DFT results

Compound; Method; TS Rh···C distance (bond cleavage) [angstrom]; Rigid-slab imaginary frequency at the first-order saddle point, given as a positive number [cm-1]; net Bader charge on the adsorbate in the activated complex [e]; E_ZPE(TS) − E_ZPE(IS) [eV]
loss of the cyclic CCH2CH2CHCHCH2CH2CH ligand from adsorbed Rh(cyclo-CCH2CH2CHCHCH2CH2CH) to the Rh(100) surface, leaving Rh*; rev-vdW-DF2; 2.63; 122; -0.28; -0.09